Calculated properties

With r2SCAN meta-GGA, we obtain for CuRu<sub>2</sub>(P<sub>2</sub>O<sub>7</sub>)<sub>2</sub> (#2) a d ln M/d ln V of 0.05 and a hydrostatic bulk modulus of 64.4 GPa. Calculations on Sc4ZrCo (C2/m) with r2SCAN meta-GGA yield a d ln M/d ln V of 2.51 and a hydrostatic bulk modulus of 65.6 GPa. Calculations on Rh<sub>2</sub>HfGa intermetallic (#225) with r2SCAN meta-GGA yield a d ln M/d ln V of 7.41 and a hydrostatic bulk modulus of 202 GPa. With r²SCAN+rVV10, we obtain for MnNb<sub>2</sub>Se<sub>6</sub> (manganese niobium selenide) (#12) a d ln M/d ln V of 0.20 and a hydrostatic bulk modulus of 31.3 GPa. Calculations on Y<sub>3</sub>CoRh intermetallic (#11) with r2SCAN meta-GGA yield a d ln M/d ln V of 1.72 and a hydrostatic bulk modulus of 65.0 GPa. Calculations on Nb<sub>14</sub>VW intermetallic (#123) with r2SCAN meta-GGA yield a d ln M/d ln V of 2.36 and a hydrostatic bulk modulus of 177 GPa. Calculations on shandite Co<sub>3</sub>In<sub>2</sub>S<sub>2</sub> with r2SCAN meta-GGA yield a d ln M/d ln V of 2.56 and a hydrostatic bulk modulus of 87.4 GPa. With r2SCAN meta-GGA, we obtain for HfZr3Co8 (R3m) a d ln M/d ln V of 1.72 and a hydrostatic bulk modulus of 170 GPa.